DFT results

When orthorhombic UFe2CSi (100) in No. 63 (3.7 Å film) is calculated with PBEsol, the work function φ is 4.68 eV.
When ScZr2Bi in Cmcm is calculated with PBEsol, the lowest zone-centre optic mode frequency (negative when imaginary) is 47.66 cm^-1.
When F substituting for O in CdO in Fm-3m (1 in 16) is calculated with PBEsol, the substitution energy E_sub is -1.21 eV.
When a thin film exposing the (001) face of AuCuIn (about 14 Å thick (on the ordered crystal's own axes), with Al for the outermost In) is calculated with PBEsol, the avg. NN distance r_NN is 2.647 angstrom, the vertical height h between the lowest and highest atoms is 10.35 angstrom and the distance from a substituted site to the nearest host atom in the film is 2.608 angstrom.
When the (010) surface of W2MoVO8 in Cmm2 (6.8 Å film) is calculated with PBEsol, the density of electronic states g(E) within roughly 0.2 eV on either side of the Fermi level is 0.341 states/eV per atom, the near-E_F spin polarization is 3.83 % and the max. atomic spin moment m_s is 0.522 μB.
We ran HSE06 on a neutral vacant selenium site (site 4 of 6) in monoclinic Ag3In2GaSe6 in No. 5 (24-atom cell, from the pure elements) and found that its formation energy is 2.56 eV.
When iron-site osmium (site 3 of 6) in tetragonal Fe15GaAl4 in No. 123 (3.33% Os) is calculated with r2SCAN, the density of electronic states g(E) within roughly 0.4 eV on either side of the Fermi level is 0.441 states/eV per atom, the near-E_F spin polarization is -45.84 %, the net spin magnetization integrated over the cell is 71.61 μB and the max. atomic spin moment m_s is 2.745 μB.
We ran LDA on a neutral vacant sulfur site (next to 4 Ni) in rhombohedral Ni6AgS8 in No. 148 (30-atom cell, from the pure elements) (remark: doubtful: it includes the strain energy of another functional's geometry) and found that its formation energy is 1.41 eV.
When indium-site tin in trigonal Hf3Rh2In3 in No. 157 (1 in 18) is calculated with r2SCAN, the lattice parameter a is 7.413 angstrom, the c-axis lattice parameter is 3.290 angstrom, the ⟨d_NN⟩ (dopant site, 12-fold coordination) is 3.106 angstrom and the per-atom volume change ΔV/V_0 is 0.030 %.
When a neutral vacant silver site in cubic Cs2LuAgCl6 in No. 225 (40-atom cell) is calculated with RS-DDH (remark: doubtful: the k-mesh, or the interpolation on it, may be too coarse), the calculated widest DOS gap near the Fermi level E_F is 5.500 eV.
We ran r²SCAN+SOC on rhombohedral BaPdZn2 (11-20) in No. 160 (8.8 Å film) and found that its density of electronic states g(E) within roughly 0.2 eV on either side of the Fermi level is 0.589 states/eV per atom.
When tin-site arsenic (next to 4 Ag, 2 Cu and 8 Ni) in tetragonal Ni8AgCu3Sn4 in No. 123 (1 in 8) is calculated with N12, the density of electronic states g(E) within roughly 0.4 eV on either side of the Fermi level is 0.546 states/eV per atom.
When monoclinic Ca2W2N5 (001) in No. 12 (5.7 Å film) is calculated with PBEsol, the density of electronic states g(E) within roughly 0.2 eV on either side of the Fermi level is 0.255 states/eV per atom.
We ran HSE06 on tungsten-site hafnium (site 2 of 2) in trigonal Ti3Nb2W2N7 in No. 156 (25% Hf) and found that its density of electronic states g(E) within roughly 0.4 eV on either side of the Fermi level is 0.332 states/eV per atom.
We ran PBEsol on a (001) film of CsF2 (about 11 Å thick) (remark: doubtful: the average over energy may be far from the value at the Fermi level itself, and can even change the other way) and found that its density of electronic states g(E) within roughly 0.2 eV on either side of the Fermi level is 0.957 states/eV per atom.
When the (100) surface of MgHfBi in P4/nmm (4.3 Å film) is calculated with PET-OMat-S (machine-learned potential), the surface energy per unit area is 0.98 J m-2.
We ran r2SCAN on vanadium-site niobium (next to 2 Ru and 6 V) in tetragonal V8Ru in No. 139 (1 in 24) and found that its density of electronic states g(E) within roughly 0.4 eV on either side of the Fermi level is 1.165 states/eV per atom.
When the (111) surface of Rh3Ni in Pm-3m (4.3 Å film) is calculated with HSE06 (remark: doubtful), the work function φ is 4.93 eV.
When monoclinic Pd8BiP3 in No. 8 is calculated with PET-MAD-S 1.6 (machine-learned potential), the Debye temperature (elastic) is 187.3 K.
We ran PBEsol on a thin film exposing the (001) face of HfSnO4 (about 10 Å thick (on the ordered crystal's own axes), with Se for the outermost O) and found that its E_vac − E_VBM is 6.37 eV.
When a neutral vacant selenium site (site 5 of 6) in orthorhombic CdHg2Zn3Se6 in No. 25 (24-atom cell) is calculated with HISS, the calculated widest DOS gap near the Fermi level E_F is 1.876 eV and the calculated ε(lowest unoccupied) − ε(highest occupied) is 1.876 eV.
When nickel-site cobalt in tetragonal VNi in No. 129 (1 in 16) is calculated with r²SCAN+rVV10, the substitution energy E_sub is 0.31 eV.
We ran PBEsol+D3(BJ) on the (010) surface of Sr2AuIn3 in Cm (4.9 Å film) and found that its work function φ is 3.32 eV.
We ran r²SCAN+SOC on the (100) surface of Sc3Ir2Cu in Cmmm (4.6 Å film) and found that its density of electronic states g(E) within roughly 0.2 eV on either side of the Fermi level is 0.730 states/eV per atom.
When a neutral palladium-on-magnesium antisite (next to 2 Ca, 9 Mg and 1 Pd) in triclinic CaMg11Pd in No. 2 (26-atom cell, from the pure elements) is calculated with r2SCAN, the formation energy is -1.26 eV.
When a neutral vacant chlorine site in cubic Sn2F3Cl in No. 198 (24-atom cell, from the pure elements) is calculated with PBEsol, the formation energy is 3.40 eV.
When S substituting for O in La3BiO in R-3m (1 in 9) is calculated with PBEsol, the substitution energy E_sub is 2.54 eV.
When tetragonal RhPt2Ni2Al5 (110) in No. 123 (4.2 Å film) is calculated with r2SCAN, the surface energy per unit area is 1.64 J m-2.
We ran LDA on monoclinic Ta2ZnBrCl5 in No. 8 (remark: doubtful: it includes the strain energy of another functional's geometry) and found that its formation energy is -1.22 eV/atom.
When Nb5Ir4Rh in P4/mmm is calculated with PBEsol, the volume is 15.5 Å³/atom.
When orthorhombic Ca2HfO4 in No. 55 is calculated with GW (G0W0 from r²SCAN), the calculated lowest direct bandgap is 5.823 eV.
We ran SevenNet-0+D3(BJ) (machine-learned potential) on monoclinic Sr4N2FBr in No. 12 and found that its volume is 21.4 Å³/atom.